First-principles data

formula & symmetry & case & theory & remark & result \\
\hline
AgInSeS & Cc & - & r2SCAN and r2SCAN+rVV10 & - & ε_inf 7.41; ionic permittivity 3.08; RI 2.72; birefringence 0.058; normal-incidence reflectance below the band gap 0.214; electronic polarizability αe 16.8 Å³ per formula unit \\
Ca4Al6O13 & I-43m & holes & r2SCAN + spin-orbit coupling & The holes are so heavy that they may hop rather than move in bands, which the calculation assumes & peak relaxation-time-normalized power factor at 300 K 1.5 ×10¹⁰ W/(m K² s); peak relaxation-time-normalized power factor at 600 K 1.9 ×10¹⁰ W/(m K² s); peak relaxation-time-normalized power factor at 900 K 3.2 ×10¹⁰ W/(m K² s) \\